At the MACE-MPA-0 (machine-learned potential) level, O$_4$Sc$_2$Sr (space group No. 40) (-0.5% biaxial strain in the (010) plane) shows a V/N of 17.6 A^3/atom.